First-principles data

Hf3Nb in Cmcm by r²SCAN → density 12.35 g/cm³, mean distance to the nearest neighbour 2.955 Å, lattice constant a 7.877 Å, lattice constant b 9.213 Å, lattice constant c 4.656 Å, mean distance from the Hf site to its 8 nearest neighbours 3.053 Å